DFT results

formula	space group	system	method	remark	result
calcium zinc oxide (CaZnO2)	Pnma, #62	-	DFT (r2SCAN)	doubtful	hole mass (harmonic mean over directions) 1.336 m_e
SbTeCl	P3m1	sheet, 1 layer	HSE06+BSE	-	binding energy of the lowest direct exciton 0.519 eV; energy of the lowest bright exciton 2.063 eV
KNbO3	Fd-3m	Hf substituting for Nb, 1 in 8	DFT-PBEsol	-	substitution energy 0.58 eV
Ta3Co4Ge2Si2	Immm, #71	-	DFT-PBEsol	-	formation energy -0.55 eV per atom
indium cobalt nickel antimonide (In2CoNiSb2)	R3m, #160	(11-20) slab, 4.3 Å film	DFT-PBEsol	-	surface energy 0.90 J/m²
MgCu2SiSe4	Pmn21, #31	Pd-for-Cu substitution (Pd_Cu), 1 in 8	hybrid DFT (HSE06)	doubtful	calculated widest gap near the Fermi level 1.175 eV
Hg5S2Se3	Cm, #8	-	PET-MAD-S 1.6 (machine-learned potential)	-	volume 28.3 Å³ per atom
HfTi7C2N2	Pmm2, #25	neutral N-on-C antisite defect (N_C) (site 1 of 2), 36-atom cell, from the pure elements	PET-OMat-S (machine-learned potential)	-	formation energy -2.09 eV
Ca2ZnNAs(100) surface	P21/m, #11	6.3 Å film	hybrid DFT (HSE06)	-	calculated smallest direct gap 1.004 eV
Y-Ni-Ga-Al compound YNi4GaAl2	R-3m, #166	neutral Al-on-Y antisite defect (Al_Y), 32-atom cell	HISS	doubtful: the average over energy may be far from the value at the Fermi level itself, and can even change the other way	density of states within about 0.4 eV of the Fermi level 0.336 states/eV per atom
hafnium nickel silicide (HfNi6Si6)	P6/mmm, #191	-	DFT (r2SCAN)	-	lattice constant a 4.900 Å; lattice constant c 7.513 Å; density 7.431 g/cm³; mean distance to the nearest neighbour 2.367 Å; shortest distance between two atoms 2.343 Å
Ti4RhPd	P4/mmm	-	DFT-PBEsol	-	bulk modulus 165 GPa